DFT results

## amorphous Al₂O₃ with 7.2 OH/nm², reaction O-H* + MoO2Cl2 → O-MoO2Cl* + HCl at a full inhibitor layer of octylphosphonic acid (bound by OctPO3H2 → OctPO3H2*; 4.5 per nm²), cell footprint 1.11 nm², gas pressure set to 10 Pa
transition-state theory on HSE06-D3(BJ)//r²SCAN+rVV10 results
remark: not checked against measurements; an unconfirmed saddle; one patch of a glass that a learned potential made; the reference layer relaxed to a lower form; the slab has a lower form; with estimated vibrations
base-10 logarithm of the unimolecular rate constant from the adsorbed state in s⁻¹ at 400 °C: -5.3

## amorphous SiO₂ with 4.1 OH/nm², reaction Ru(PhEt)(Et-chd) → Ru(PhEt)* + Et-chd (Ru(PhEt)(Et-chd) = (1-ethyl-1,4-cyclohexadiene)(ethylbenzene)ruthenium) at a full inhibitor layer of (dimethylamino)trimethylsilane (bound by SiMe3(NMe2) + H* → SiC3H9* + C2H7N; 2.8 per nm²), less one molecule per cell,, cell footprint 1.45 nm², gas pressure set to 10 Pa
transition-state theory on HSE06-D3(BJ)//r²SCAN+rVV10 results
remark: not checked against measurements; from a constrained structure, not a true saddle; one patch of a glass that a learned potential made; the constraint may raise the top; the slab has a lower form; the true top may be higher; with estimated vibrations
base-10 logarithm of the unimolecular rate constant from the adsorbed state in s⁻¹ at 250 °C: -13.4

## amorphous MoO₃ with an OH density of 4.1 nm⁻², as a model of native Mo oxide, reaction O-H* + Ru(tmm)(CO)3 → O-Ru(CO)3(tmm·H)* (Ru(tmm)(CO)3 = tricarbonyl(trimethylenemethane)ruthenium) at a full inhibitor layer of aniline (bound by aniline + OH* → C6H6N* + H2O; 2.7 per nm²), cell footprint 1.46 nm², gas pressure set to 10 Pa
transition-state theory on HSE06-D3(BJ)//r²SCAN+rVV10 results
remark: not checked against measurements; a surface atom is drawn up, over an unknown barrier; from a constrained structure, not a true saddle; one patch of a glass that a learned potential made; with estimated vibrations
base-10 logarithm of the unimolecular rate constant from the adsorbed state in s⁻¹ at 250 °C: 0.0

## amorphous HfO2 with 6.7 OH per nm², reaction O-H* + HfCp(OMe)3 → O-Hf(OMe)3* + CpH (HfCp(OMe)3 = (cyclopentadienyl)trimethoxohafnium) at a full inhibitor layer of butanethiol (bound by BuSH + OH* → C4H9S* + H2O; 3.3 per nm²), 1.19 nm² cell, gas at 10 Pa
transition-state theory on HSE06-D3(BJ)//r²SCAN+rVV10 results
remark: not checked against measurements; one patch of a glass that a learned potential made; with estimated vibrations
base-10 logarithm of the unimolecular rate constant from the adsorbed state in s⁻¹ at 250 °C: -6.3

## W (110), bare, reaction Hf(OiPr)4 → Hf(OiPr)3* + OiPr* (Hf(OiPr)4 = tetraisopropoxohafnium) at a full inhibitor layer of aniline (bound by aniline → C6H6N* + ½ H2; 2.7 per nm²), cell footprint 1.48 nm², gas pressure set to 10 Pa
transition-state theory on rev-vdW-DF2//r²SCAN+rVV10 results
remark: not checked against measurements; with estimated vibrations
base-10 logarithm of the unimolecular rate constant from the adsorbed state in s⁻¹ at 250 °C: -4.3

## NH₂/NH-terminated amorphous Si₃N₄ (4.3 NH₂/nm², 4.3 NH/nm²), reaction [C6H5O]* + HfCl4 → Cl* + [C6H5O]HfCl3 at a full inhibitor layer of phenol (bound by phenol → C6H5O* + H*; 1.7 per nm²), less one molecule per cell,, cell footprint 1.16 nm², gas pressure set to 10 Pa
transition-state theory on ωB97M-V//r²SCAN+rVV10 results
remark: not checked against measurements; an unconfirmed saddle; its edge-sharing tetrahedra may be unusually reactive; one patch of a glass that a learned potential made; the slab has a lower form; with estimated vibrations
base-10 logarithm of the unimolecular rate constant from the adsorbed state in s⁻¹ at 250 °C: -8.8

## bare Cu(110), reaction Ru(tmm)(CO)3 → Ru(tmm)(CO)2* + CO* (Ru(tmm)(CO)3 = tricarbonyl(trimethylenemethane)ruthenium), 1.08 nm² cell, gas at 10 Pa
transition-state theory on rev-vdW-DF2//r²SCAN+rVV10 results
remark: this method missed its lab check on sticking probabilities; a higher saddle may lie on the way; the adsorbed molecule has a nearly broken bond; with estimated vibrations
base-10 logarithm of the unimolecular rate constant from the adsorbed state in s⁻¹ at 250 °C: 5.5

## hydroxylated (0001) face of hexagonal wurtzite ZnO with OH in bridging positions at 5.6 groups per nm², reaction O-[C3H9Si]* + HfCl4 → O-HfCl3* + [C3H9Si]Cl at a full inhibitor layer of (dimethylamino)trimethylsilane (bound by SiMe3(NMe2) + H* → SiC3H9* + C2H7N; 2.8 per nm²), less one molecule per cell,, cell footprint 1.44 nm², gas pressure set to 10 Pa
transition-state theory on optB88-vdW//r²SCAN+rVV10 results
remark: not checked against measurements; an unconfirmed saddle; the polar slab has an unscreened field; with estimated vibrations
base-10 logarithm of the unimolecular rate constant from the adsorbed state in s⁻¹ at 250 °C: -10.4

## hydroxylated (0001) surface of hexagonal La₂O₃ with 10.0 OH groups per nm², reaction O-H* + Hf(NMe2)4 → O-Hf(NMe2)3* + HNMe2 (Hf(NMe2)4 = tetrakis(dimethylamido)hafnium) at a full inhibitor layer of butanethiol (bound by BuSH + OH* → C4H9S* + H2O; 5.8 per nm²), cell footprint 1.20 nm², gas pressure set to 10 Pa
transition-state theory on rev-vdW-DF2//r²SCAN+rVV10 results
remark: not checked against measurements; from a constrained structure, not a true saddle; the slab has a lower form; the surface has many forms, and lower ones may exist; with estimated vibrations
base-10 logarithm of the unimolecular rate constant from the adsorbed state in s⁻¹ at 250 °C: -102.5

## bare Ru(0001), reaction Ru(tmm)(CO)3 → Ru(tmm)(CO)2* + CO* (Ru(tmm)(CO)3 = tricarbonyl(trimethylenemethane)ruthenium) at a full inhibitor layer of acetone (bound by acetone → C3H5O* + ½ H2; 4.4 per nm²), less one molecule per cell,, 1.57 nm² cell, gas at 10 Pa
transition-state theory on rev-vdW-DF2//r²SCAN+rVV10 results
remark: not checked against measurements; a lower path may exist; from a constrained structure, not a true saddle; the inhibitors move aside, over an unknown barrier; the rate leaves out the wait in a deeper state, so may be far too fast; the top may be a constrained point on the way into the layer; with estimated vibrations
base-10 logarithm of the unimolecular rate constant from the adsorbed state in s⁻¹ at 250 °C: 5.1

## amorphous Si₂N₂O functionalized with NH₂ at 1.7/nm², OH at 3.4/nm² and NH at 3.4/nm², reaction N-H* + Ru(PhEt)(Et-chd) → N-Ru(PhEt)(Et-chd·H)* (Ru(PhEt)(Et-chd) = (1-ethyl-1,4-cyclohexadiene)(ethylbenzene)ruthenium), cell footprint 1.18 nm², gas pressure set to 10 Pa
transition-state theory on HSE06-D3(BJ)//r²SCAN+rVV10 results
remark: r2SCAN+rVV10 missed its lab check on sticking probabilities; a lower path may exist; its edge-sharing tetrahedra may be unusually reactive; one patch of a glass that a learned potential made; the slab has a lower form; with estimated vibrations
base-10 logarithm of the unimolecular rate constant from the adsorbed state in s⁻¹ at 250 °C: -5.6

## wurtzite CoO(0001) with 5.7 bridging OH per nm² (a model of cobalt's native oxide), reaction [C4H9S]* + Ru(tmm)(CO)3 → [C4H9S]Ru(tmm)(CO)2* + CO (Ru(tmm)(CO)3 = tricarbonyl(trimethylenemethane)ruthenium) at a full inhibitor layer of butanethiol (bound by BuSH + OH* → C4H9S* + H2O; 5.7 per nm²), less one molecule per cell,, 1.40 nm² cell, gas at 10 Pa
transition-state theory on HSE06-D3(BJ)//r²SCAN+rVV10 results
remark: not checked against measurements; from a constrained structure, not a true saddle; with estimated vibrations
base-10 logarithm of the unimolecular rate constant from the adsorbed state in s⁻¹ at 250 °C: -29.8

## Si(100)-(2×1), with one H on each dimer atom, reaction Si-H* + MoO2(acac)2 → Si-MoO2(acac)* + Hacac (MoO2(acac)2 = bis(acetylacetonato)dioxomolybdenum), 2.36 nm² cell, gas at 10 Pa
transition-state theory on rev-vdW-DF2//r²SCAN+rVV10 results
remark: this method missed its lab check on sticking probabilities; with estimated vibrations
base-10 logarithm of the unimolecular rate constant from the adsorbed state in s⁻¹ at 250 °C: -7.7

## bare C54-TiSi₂(001) slab, reaction HfCp(OMe)3 → Hf(OMe)3* + C5H5* (HfCp(OMe)3 = (cyclopentadienyl)trimethoxohafnium), cell footprint 1.57 nm², gas pressure set to 10 Pa
transition-state theory on rev-vdW-DF2//r²SCAN+rVV10 results
remark: this method missed its lab check on sticking probabilities; a higher saddle may lie on the way; the saddle may be that of another motion; the slab has a lower form; with estimated vibrations
base-10 logarithm of the unimolecular rate constant from the adsorbed state in s⁻¹ at 250 °C: 9.4

## Mo(110), with half a layer of O in threefold hollows (2×1), reaction [C4H9S]* + Ru(EtCp)2 → EtCp* + [C4H9S]Ru(EtCp) (Ru(EtCp)2 = bis(ethylcyclopentadienyl)ruthenium) at a full inhibitor layer of butanethiol (bound by BuSH → C4H9S* + ½ H2; 5.0 per nm²), less one molecule per cell,, 1.82 nm² cell, gas at 10 Pa
transition-state theory on rev-vdW-DF2//r²SCAN+rVV10 results
remark: not checked against measurements; a higher saddle may lie on the way; from a constrained structure, not a true saddle; the reference layer relaxed to a lower form; with estimated vibrations
base-10 logarithm of the unimolecular rate constant from the adsorbed state in s⁻¹ at 250 °C: -20.7

## clean TiN(100), reaction [C4H9S]* + AlHMe2 → Me* + [C4H9S]AlHMe (AlHMe2 = hydridodimethylaluminium) at a full inhibitor layer of butanethiol (bound by BuSH → C4H9S* + ½ H2; 5.6 per nm²), less one molecule per cell,, cell footprint 1.78 nm², gas pressure set to 10 Pa
transition-state theory on rev-vdW-DF2//r²SCAN+rVV10 results
remark: not checked against measurements; from a constrained structure, not a true saddle; other bonds change too; the products lie above the transition state; the reference layer relaxed to a lower form; the top may be a constrained point on the way into the layer; with estimated vibrations
base-10 logarithm of the unimolecular rate constant from the adsorbed state in s⁻¹ at 250 °C: 0.4